Formula & Case & Theory & Bader atomic charge at a single O site (distance to defect centre: 1.6 Å) [e] & O QTAIM charge (single atom, 1.7 Å from the defect centre, lower-valued of 2 site types there) [e] & q$_{Bader}$(O) for one atom 1.7 Å from the defect center (higher of 2 distinct values at this distance) [e] & Bader atomic charge at a single O site (distance to defect centre: 2.4 Å) [e] & 2-atom average QTAIM charge for the lower-valued of 2 kinds of O site 2.8 Å from the defect centre [e] & q$_{Bader}$(O) for one atom 2.8 Å from the defect center (higher of 2 distinct values at this distance) [e] \\
\hline
baddeleyite-type HfO$_2$ & titanium substituting for hafnium complexed with interstitial lithium (Ti$_{\mathrm{Hf}}$–Li$_{\mathrm{i}}$), charge +1 & r2SCAN & -1.28 & -1.37 & -1.28 & -1.32 & -1.34 & -1.22 \\